diffusion of the pair of substitutional S and a vacancy on Si sites along the coincidence interface of tetragonal MoSi2(110) with N-terminated WC-type TaN(0001), near-coincidence 4:9 cell, rotated through 0.1°, TaN layer under 2.8% and 2.5% in-plane strain / RPBE (remark: the same calculation in r2SCAN missed its lab check; an idealized interface) / defect formation energy at the boundary minus that of the same defect in bulk MoSi2: -1.27 eV